DFT results

r²SCAN predicts that a two-dimensional crystal of ordered GaTe0.5Se0.5 (remark: doubtful) has a conduction band minimum below the vacuum level of 4.04 eV. PW91 predicts that La2HgGeO6 (P4/mmm) has a D(E) averaged from about 0.2 eV below to about 0.2 eV above E_F of 0.329 states/eV per atom. HSE06@PBE predicts that rhombohedral KNbO3 (R3m) (+2% uniaxial strain along [0001]) has a computed direct band gap of 5.311 eV. GW (G0W0 from LDA) gives SrTiO3 (P4mm) (+0.8% biaxial strain in the (001) plane) a computed VBM–CBM gap of 3.37 eV. Measurements on SrTiO3 (perovskite) find a band gap of 3.2 eV (n-type anode, band-gap light photon energy). SevenNet-l3i5 (machine-learned potential) gives NiIrGe (P4/nmm) a lowest zone-center optical phonon frequency (negative if imaginary) of 51.14 cm⁻¹. LDA predicts that fluorite-type Al2Cu has a D(E) averaged from about 0.2 eV below to about 0.2 eV above E_F of 0.281 states/eV per atom and an average v_F of 11.50 10⁵ m/s. SevenNet-0 (machine-learned potential) gives Ni3Sn2Bi2 (Cm) (-2% strain applied along the [100] axis) an atomic volume of 19.7 A^3/atom. GGA-PBEsol gives Sc3RuC4 (Immm) a D(E) averaged from about 0.2 eV below to about 0.2 eV above E_F of 0.354 states/eV per atom. PET-OMat-S (machine-learned potential) predicts that 2H-Si0.5Ge0.5 ((0001) plane strained biaxially by +3%, remaining dimensions unchanged) has an energy difference ΔE with respect to the unstrained lattice of 21.69 meV per atom and an average in-plane stress (tensile positive) of 4.917 GPa. r²SCAN gives HfZr2VO8 (Pmm2) a maximum atom-resolved spin moment of 0.931 μB. SevenNet-l3i5 (machine-learned potential) predicts that CaGa2Al2 (C2/m) has an enthalpy of formation of -0.31 eV/atom. PET-MAD-S 1.6 (machine-learned potential) predicts that Al3Ga4As7 (R3m) has an enthalpy of formation of -0.52 eV/atom. PBE+U gives CsVMoO6 (Imma) a lattice constant a of 7.110 Å, a unit-cell parameter b of 7.320 Å and a unit cell dimension c of 10.21 Å. GGA-PBE gives TiWSi4 (F222) (+0.8% equibiaxial strain in (001)) an atomic volume of 14.1 A^3/atom. LDA predicts that TaHfS2Se2 (P-6m2) (lattice fixed to that of TaMoS2Se2) has a D(E) averaged from about 0.2 eV below to about 0.2 eV above E_F of 0.605 states/eV per atom. r2SCAN+rVV10 gives HfSSe (C2/m) (+2.25% shear strain between [010] and [001]) a computed direct band gap of 0.909 eV.